Simulation summary

Crystal  System  Method  Remark  Isotropic ⁶⁷Zn hyperfine coupling [MHz]  Principal ⁶⁷Zn hyperfine value (smallest in size) [MHz]  Principal ⁶⁷Zn hyperfine value (middle in size) [MHz]  Principal ⁶⁷Zn hyperfine value (largest in size) [MHz]
amorphous Ga-Zn oxide (Ga:Zn = 2:1)  Zn atom (neighbours O at 1.95, 1.95, 1.99 and 2.03 Å; nearest metal Ga at 2.93 Å; 2.83 Å from the defect) at interstitial H (charge 0; as H on metal; nearest metals Zn at 1.8 Å, Zn at 1.9 Å, Zn at 2.8 Å, Zn at 3.1 Å and Ga at 3.3 Å)  HSE06 on r2SCAN geometries  a learned potential made the glass; the isotropic part lacks core polarization; this form is never the stable one in HSE06  -3.5  -3.2  -3.5  -3.8
amorphous In-Ga-Zn oxide (In:Ga:Zn = 1:3:6)  Zn atom (neighbours O at 1.92, 1.96, 1.97 and 1.98 Å; nearest metal Zn at 2.97 Å; 4.26 Å from the defect) at interstitial H (charge 0; as H on metal; nearest metals Ga at 1.8 Å, Ga at 2.5 Å, Zn at 2.7 Å, Zn at 3.1 Å and Zn at 3.3 Å)  r2SCAN  a learned potential made the glass; the isotropic part lacks core polarization; this form is never the stable one in HSE06  -10.6  -4.7  -12.1  -15.1
melt-quenched amorphous InGaZnO₄ (quench rate 3 K/ps)  Zn atom (neighbours O at 1.90, 1.94 and 1.98 Å; nearest metal In at 2.93 Å; 2.08 Å from the defect) at an O vacancy (charge +1; the missing O was bonded to 1 Ga and 3 Zn; nearest metals Ga at 1.9 Å, Zn at 2.1 Å, Zn at 2.8 Å, Zn at 3.1 Å and Ga at 3.3 Å)  r2SCAN  not checked against measurements; a learned potential made the glass; it may ionize in a larger cell; the isotropic part lacks core polarization; this form is never the stable one in HSE06  40.0  36.5  39.1  44.6
amorphous Ga-Zn oxide (Ga:Zn = 1:5)  Zn atom (neighbours O at 1.90, 1.91, 1.96 and 2.03 Å; nearest metal Zn at 2.81 Å; 4.6 Å from the defect) at an O vacancy (charge +1; the missing O was bonded to 2 Ga and 1 Zn; nearest metals Ga at 1.8 Å, Ga at 2.0 Å, Zn at 2.6 Å, Zn at 3.0 Å and Zn at 3.4 Å)  LAK on r2SCAN geometries  not checked against measurements; a learned potential made the glass; the isotropic part lacks core polarization; this form is never the stable one in HSE06  15.5  13.3  14.4  18.8
amorphous oxide with a metal composition of In:Ga:Zn = 1:1:2  Zn atom (neighbours O at 1.92, 1.93 and 1.96 Å; H at 1.70 Å; nearest metal Zn at 2.79 Å; 1.7 Å from the defect) at an O vacancy holding two H (charge +1; as two H on metals; the missing O was bonded to 1 Ga and 2 Zn; nearest metals Ga at 1.9 Å, Zn at 2.0 Å, Zn at 2.2 Å, Zn at 3.2 Å and Ga at 3.3 Å)  LAK on r2SCAN geometries  a learned potential made the glass; the structure isn't a minimum in HSE06; the isotropic part lacks core polarization; this form is never the stable one in HSE06  -7.3  13.2  -13.4  -21.9
amorphous Ga-Zn oxide (Ga:Zn = 1:2)  Zn atom (neighbours O at 1.89, 1.95 and 1.96 Å; nearest metal Ga at 2.94 Å; 3.89 Å from the defect) at an O vacancy (charge +1; the missing O was bonded to 1 Ga and 3 Zn; nearest metals Ga at 1.9 Å, Zn at 2.2 Å, Zn at 2.3 Å, Zn at 2.5 Å and Zn at 3.5 Å)  HSE06 on r2SCAN geometries  not checked against measurements; a learned potential made the glass; it may ionize in a larger cell; the isotropic part lacks core polarization; this form is never the stable one in HSE06  24.6  23.9  24.3  25.5
amorphous oxide with a metal composition of In:Ga:Zn = 5:1:6  Zn atom (neighbours O at 1.90, 1.93, 2.06 and 2.33 Å; H at 1.99 Å; nearest metal Zn at 2.89 Å; 1.99 Å from the defect) at interstitial H (charge 0; as H on metal; nearest metals Zn at 1.7 Å, Zn at 2.0 Å, Zn at 2.5 Å, In at 2.6 Å and Zn at 3.0 Å)  HSE06 on r2SCAN geometries  a learned potential made the glass; the structure isn't a minimum in HSE06; the isotropic part lacks core polarization; this form is never the stable one in HSE06  -27.7  -21.4  -28.1  -33.6
amorphous GaZnO_x (Ga/Zn = 1/1)  Zn atom (neighbours O at 1.94, 2.02, 2.03 and 2.11 Å; H at 1.89 Å; nearest metal Zn at 2.80 Å; 1.89 Å from the defect) at interstitial H (charge 0; as H on metal; nearest metals Zn at 1.8 Å, Zn at 1.9 Å, Ga at 2.5 Å, Ga at 3.2 Å and Zn at 3.5 Å)  r2SCAN  a learned potential made the glass; the structure isn't a minimum in HSE06; the isotropic part lacks core polarization; this form is never the stable one in HSE06  -28.4  -19.2  -28.5  -37.5